| formula | space group | system | theory | remark | result | observed |
|---|---|---|---|---|---|---|
| monoclinic iron(III) niobate | P2/c, monoclinic | - | hybrid DFT (HSE06) | - | largest atomic moment 4.03 μB; magnetisation 0.00 T; lead of parallel spins over the best other order -14 meV per magnetic atom | - |
| InTaO3 | C2/m, monoclinic | - | hybrid DFT (HSE06) | - | volume 17.5 Å³/atom | - |
| Ti8C3N2 | C2/m, monoclinic | (20-1) slab | DFT (r2SCAN) | on the Ti2C side of (20−1), O next to Ti, H to C and Ti | barrier to splitting adsorbed H2O in r2SCAN 0.61 eV; transition-state energy for splitting H2O in r2SCAN -0.337 eV | - |
| Li3Pd3Be2 | P-62m, hexagonal | (10-10) slab | RPBE | - | adsorption energy of H by RPBE -0.28 eV; adsorption energy of S by RPBE -2.26 eV; adsorption energy of H less that of S by RPBE 1.98 eV | - |
| Tb2Ni2Zn | Immm | - | DFT (r2SCAN) | - | bulk modulus 95 GPa | - |
| Lu2NiAg | Fm-3m, cubic | (110) slab, slab: large | the study of adsorption in BEEF-vdW (on RPBE's structures) | - | spread of the adsorption energy of H over BEEF-vdW's ensemble 0.08 eV; spread of the adsorption energy of S over BEEF-vdW's ensemble 0.14 eV; spread of the adsorption energy of H less that of S over BEEF-vdW's ensemble 0.17 eV | - |
| Zr4C3O | Cmmm, orthorhombic | - | DFT (r2SCAN) | - | formation energy -1.53 eV/atom | - |
| AgZnInTe3 | C222_1, orthorhombic | (130) slab | r2SCAN+rVV10 | - | surface energy 0.40 J/m2 | - |
| monoclinic nickel diphosphide | - | - | hybrid DFT (HSE06) | - | calculated band gap 1.07 eV | optical gap 0.73 eV (300 K, direct) |
| SrSm2Se4 | I-42d, tetragonal | (112) slab | r2SCAN+rVV10 | - | surface energy 0.82 J/m2 | - |
| Li24CoNb7O32 | Cm, monoclinic | - | DFT (r2SCAN) | - | formation energy -2.49 eV/atom | - |
| ZrMnSi | Pnma, orthorhombic | (101) slab | RPBE | - | adsorption energy of H by RPBE -0.92 eV; adsorption energy of N by RPBE -2.12 eV; adsorption energy of H less that of N by RPBE 1.203 eV | - |
| In2HfO5 | Pnma, orthorhombic | (013) slab | DFT (r2SCAN) | - | surface energy 0.85 J/m2 | - |
| MnPtZn2 | Pmmn | - | DFT (r2SCAN) | - | density 11.14 g/cm³; energy above competing phases -39 meV/atom; cohesive energy 3.46 eV/atom; states at Fermi level 0.28 per eV per atom | - |
| Ca2Pd3Au4 | Fmmm, orthorhombic | (111) slab | DFT (r2SCAN) | - | surface energy 1.12 J/m2 | - |
| La2InO2 | I4/mmm | - | r2SCAN+rVV10 | - | formation energy -2.68 eV/atom | - |
| Sb8Se3 | R-3m, rhombohedral | - | r2SCAN+D4 | - | density 6.21 g/cm³; energy above competing phases 22 meV/atom; states at Fermi level 0.06 per eV per atom | - |
| Sr8Pd23PtO32 | I-4m2, tetragonal | (110) slab | DFT (r2SCAN) | - | surface energy 1.68 J/m2 | - |
| MnPt5As | P4/mmm, tetragonal | - | DFT (r2SCAN) | - | calculated band gap 0.00 eV | - |
| chalcopyrite lithium gallium telluride | - | - | an optimally tuned hybrid (PBE-based) | - | tuned share of exact exchange at short range 35.0 %; spread of the Wannier function that it's tuned on 2.89 Å² | - |
| HoAgTe2 | P-421m | - | r2SCAN+rVV10 | - | formation energy -1.07 eV/atom | - |
| Gd5Y3O12 | C2/c, monoclinic | - | hybrid DFT (HSE06) | - | calculated least direct gap 5.37 eV | - |
| Cd2SiAs4 | Pnma | (001) surface | DFT (r2SCAN) | - | surface energy 0.35 J/m2 | - |
| wolframite-type scandium tantalate | - | (010) slab | DFT (r2SCAN) | - | ionization energy 7.29 eV | - |